[LAK on r2SCAN geometries] low-density non-crystalline InGaZnO4 (mass density 4.75 g/cm³), O atom (bonded to 1 In and 2 Ga; 3.51 Å from the defect) at interstitial H (charge -1; as a hydroxyl; nearest metals Ga at 2.4 Å, Zn at 2.5 Å, In at 2.5 Å, Zn at 3.0 Å and In at 3.0 Å) (remark: such values missed their lab check; a learned potential made the glass; it may ionize in a larger cell; metals trap two of the electrons, and in HSE06 such forms are almost never as stable as charge +1): ¹⁷O quadrupole coupling C_Q (eQV_zz/h) = 4.21 MHz